MACE-MPA-0 (machine-learned potential) run on CrGeSeTe (R3m) (remark: without LO-TO splitting) finished: highest zone-center phonon = 176 cm-1
HSE06@PBE run on ordered W0.5Mo0.5S1.5Se0.5 (#156), uniaxial [0001] strain of -3.6%, laterally clamped finished: calculated band gap = 0.89 eV
PBE+D3 run on GaAl3As4 (P2/m), -1% biaxial strain in the (100) plane finished: calculated band gap = 0.00 eV [experimental value: unstrained Ga0.25Al0.75As (alloy, F-43m): band gap 2.0 eV (300 K, indirect, Schottky barrier photoresponse)]
SevenNet-0+D3(BJ) (machine-learned potential) run on ordered InAs0.2Sb0.8 (#44) finished: bulk modulus = 43 GPa
PBEsol run on CaCuO2 (Cmcm) finished: volume = 12.3 Å³/atom
SevenNet-0 (machine-learned potential) run on In5P2As2Sb (R3m) (remark: without LO-TO splitting) finished: highest zone-center phonon = 307 cm-1
PBE+D3 run on AuBr (#138) finished: electron effective mass = 0.69 m_e
PBE run on Cu3Co2 (#166), biaxial ε_∥ = -0.5%, (0001) plane finished: lattice constant a = 2.498 Å, lattice constant c = 31.81 Å, density = 8.939 g/cm³, mean distance to the nearest neighbour = 2.498 Å, shortest distance from Cu to its first shell of neighbours = 2.498 Å, longest distance from Cu to its first shell of neighbours = 2.584 Å